DFT results

[r²SCAN+rVV10] polar o-phase (Pca21) ZrO₂ (010) film with 2 layers of metal ions and vacuum on both sides, polar axis ∥ c, uncapped, with in-plane lattice relaxation, areas quoted as cut (remark: not checked against measurements; the film left that phase as it relaxed, and what it became depends on the search; the k-mesh can miss a band edge): ionisation energy (mean of both faces) = 8.59 eV, mean of the top- and bottom-surface EAs = 3.51 eV, theoretical band gap (counting any surface states) = 5.1 eV
[r²SCAN+rVV10] polar o-phase (Pca21) Hf₀.₅Zr₀.₅O₂ (011) film with 12 layers of metal ions and vacuum on both sides, polar c axis, alternating Hf/Zr planes, (1×2) surface cell, 1 O²⁻ added to the positive face and as many removed from the negative face per 75 Å² (remark: not checked against measurements; the k-mesh can miss a band edge): ionization potential E_vac − E_VBM at the positively polarized surface = 5.81 eV, ionisation energy at the polarisation's negative face = 5.81 eV, P+ surface electron affinity = 2.33 eV, electron affinity of the negative polar surface = 2.33 eV, theoretical band gap (counting any surface states) = 3.5 eV
[r²SCAN+rVV10] free-standing (111) slab of monoclinic (P21/c) HfO₂ with 5 cation layers, equilibrium in-plane lattice, per-area values based on the as-cut area, adsorbate-free (remark: not checked against measurements; the k-mesh can miss a band edge): ionisation energy (mean of both faces) = 7.25 eV, mean of the top- and bottom-surface EAs = 2.67 eV, theoretical band gap (counting any surface states) = 4.6 eV